DFT-r2SCAN gives ordered Zr0.5Ti0.5O2 [I-4m2, no. 119] (superlattice, 1/1 stacking) an atomic volume of 13 Å3/atom.
OFR2 gives ordered Pd3Al0.5In0.5 [Fm-3m, no. 225] (superlattice, 1/1 stacking) a formation enthalpy of -0.5 eV atom⁻¹.
DFT-r2SCAN predicts that NaCuMnTe2 [P3m1] has a magnetic moment of 1.0 μB/atom.
EAM (force field) predicts that the Ta-W-Au compound Ta3W3Au2 [R32, no. 155] (superlattice, 1/1 stacking) has a bulk modulus B of 247 GPa.
DFT-PBEsol predicts that the W-Fe-Pt compound WFePt2 [P4/mmm, no. 123] has a magnetic moment of 0.8 μB/atom.
PET-OMat-S (machine-learned potential) predicts that C2 Cr2 Ga1 Sn1 V2 [P3m1, no. 156] (superlattice, 1/1 stacking) has an atomic volume of 12 Å3/atom.
r2SCAN+SOC gives V10PtRh [Pmmm] (1 + 1 superlattice) (remark: doubtful: it includes the strain energy of another functional's geometry) a formation enthalpy of -0.3 eV atom⁻¹.
DFT (LDA) predicts that a sheet of NbS2H (two layers, turned 180°, S over Nb) has a calculated E_g^dir of 2.124 eV.
DFT-PBEsol predicts that Hf3Zr3CN [P312] (2 + 2 superlattice) has a formation enthalpy of -0.7 eV atom⁻¹.
DFT-r2SCAN gives Ti4CrWAl2Ga2 [Pm] (4 + 4 superlattice) a calculated band gap of 0.0 eV.
MACE-MPA-0 (machine-learned potential) gives the hafnium zirconium iron selenide Hf3Zr3FeSe2 [P-62m, no. 189] (superlattice, 1/1 stacking) a formation enthalpy of -0.7 eV atom⁻¹.
PET-OMat-S (machine-learned potential) gives Zr3SiB [Cmcm] a formation enthalpy of -0.7 eV atom⁻¹.
DFT-r2SCAN gives the molybdenum palladium nickel germanide MoPdNi2Ge2 [P4mm, no. 99] a formation enthalpy of -0.2 eV atom⁻¹.
DFT-PBEsol predicts that Zn2CrWN4 [P3m1] (2 + 2 superlattice) has a D(E) averaged from about 0.4 eV below to about 0.4 eV above E_F of 0.138 states/eV per atom.
TPSS predicts that MgAl2Se4 [I-4] has an atomic volume of 26 Å3/atom.
DFT-PBEsol gives HfCr2 [Fd-3m] a formation enthalpy of -0.1 eV atom⁻¹.
DFT-r2SCAN gives the Fe-Mn-Co-Pt compound Fe4MnCoPt2 [P-6m2, no. 187] (superlattice, 1/1 stacking) a magnetic moment of 2.3 μB/atom.
DFT-r2SCAN predicts that alpha-cristobalite GeO2 [P41212] has a cell parameter a of 4.981 angstrom, a c-axis lattice parameter of 7.101 angstrom, a density of 3.944 g/cm^3, a mean nearest-neighbour distance of 1.749 angstrom and an average distance between Ge and its 4 nearest neighbours of 1.749 angstrom. Experimentally, GeO2 (P41212) has a = 4.99, c = 7.06 Å (α-cristobalite type). Experimentally, GeO2 (tetragonal, P42/mnm) has a density of 6.24 g/cm³.
rev-vdW-DF2 gives a 2D form of Bi2 Po2 S1 (two monolayers in the same orientation, polonium above bismuth) an E_vac − E_VBM of 5.0 eV.
DFT (LDA) gives Al2NbVO8 [F-43m] (1 + 1 superlattice) (remark: doubtful) a CBM effective mass of 6.54 m_e.
optB88-vdW gives Cd1 Se1 Te2 Zn2 [C222, no. 21] a calculated band gap of 0.0 eV.
DFT-r2SCAN predicts that the Cr-Ru-Rh compound Cr2Ru5Rh5 [Pmmm, no. 47] (superlattice, 1/1 stacking) has a D(E) averaged from about 0.4 eV below to about 0.4 eV above E_F of 1.104 states/eV per atom.
DFT-PBEsol gives ordered Mg0.25Cd0.25Zn0.25Hg0.25Se [Pm, no. 6] (superlattice, 2/2 stacking) a formation enthalpy of -0.6 eV atom⁻¹.
DFT (LDA) predicts that ordered ZnSe0.5S0.5 [P4/mmm, no. 123] (superlattice, 3/3 stacking) has an atomic volume of 17 Å3/atom.
DFT-r2SCAN predicts that the rhenium molybdenum boride ReMoB2 [I-4m2, no. 119] (superlattice, 1/1 stacking) has a density of 12.43 g/cm^3, a mean nearest-neighbour distance of 2.082 angstrom, a cell parameter a of 3.093 angstrom, a c-axis lattice parameter of 16.96 angstrom, an average distance between Mo and its 7 nearest neighbours of 2.349 angstrom and an average distance between Re and its 7 nearest neighbours of 2.308 angstrom.
DFT-r2SCAN predicts that B4 Mo1 Nb1 Re1 V1 [Cm, no. 8] (superlattice, 1/1 stacking) has a D(E) averaged from about 0.4 eV below to about 0.4 eV above E_F of 0.418 states/eV per atom.
DFT-HSE06 gives Cd4 Hg1 Mg1 Se4 Te2 [Pmm2, no. 25] (superlattice, 1/1 stacking) an atomic volume of 31 Å3/atom.
DFT-r2SCAN predicts that the Mo-Ni compound MoNi3 [Pm-3m, no. 221] has a D(E) averaged from about 0.4 eV below to about 0.4 eV above E_F of 1.071 states/eV per atom, a degree of spin polarisation around E_F of 53.11 % and a maximum atom-resolved spin moment of 1.054 μ_B.
MACE-MPA-0 (machine-learned potential) gives the Ni-Cu compound Ni3Cu [C2/m, no. 12] a formation enthalpy of 0.0 eV atom⁻¹.
DFT-HSE06 predicts that ordered Hg0.5Cd0.5S [Cm, no. 8] has a formation enthalpy of -0.5 eV atom⁻¹.
DFT-r2SCAN gives the niobium sulfide Nb2S3 [P2_1/m, no. 11] a density of 5.146 g/cm^3, a mean nearest-neighbour distance of 2.457 angstrom, a cell parameter a of 6.227 angstrom, a cell parameter along the b axis of 3.374 angstrom, a c-axis lattice parameter of 8.879 angstrom and a conventional unit cell angle β of 102.7 °. As measured, Nb2S3 (phase not stated) has a density of 5.9 g/cm³ (pycnometry).
DFT-PBEsol predicts that the Zr-V-W compound Zr2V3W [R-3m, no. 166] has a bulk modulus B of 171 GPa.